Calculated properties

Formula	Case	Functional	Result
the reaction CCHCHCHCCHCHC* → CCHCHCHC* + CHCHC* on Rh(111) precovered with 3.0 I per nm²	1.01 nm² cell	harmonic transition-state theory on RPBE//rev-vdW-DF2	log10 of the forward rate constant in s⁻¹ (200 °C) 4.1; log10 of the forward rate constant in s⁻¹ (300 °C) 5.8; log10 of the forward rate constant in s⁻¹ (400 °C) 7.0; log10 of the backward rate constant in s⁻¹ (300 °C, per site at unit coverages) -2.4
H transfer from adsorbed acac to the Ru(10-15) surface to form adsorbed CH$_3$C(O)CHC(CH$_2$)O	acac: acetylacetonate	harmonic transition-state theory on RPBE//rev-vdW-DF2	log10 of the forward rate constant in s⁻¹ (200 °C) 5.2; log10 of the forward rate constant in s⁻¹ (300 °C) 6.5; log10 of the forward rate constant in s⁻¹ (400 °C) 7.5; log10 of the backward rate constant in s⁻¹ (300 °C, per site at unit coverages) 7.0
cyclo[CH(O)CHCHCHCHCH]_ad + O_ad → cyclo[CCHCHCH(O)CHCH]_ad + OH_ad on the (110) surface of Mo	-	harmonic transition-state theory on RPBE//rev-vdW-DF2	log10 of the forward rate constant in s⁻¹ (200 °C, per site at unit coverages) -4.9; log10 of the forward rate constant in s⁻¹ (300 °C, per site at unit coverages) -1.8; log10 of the forward rate constant in s⁻¹ (400 °C, per site at unit coverages) 0.4; log10 of the backward rate constant in s⁻¹ (300 °C, per site at unit coverages) 8.6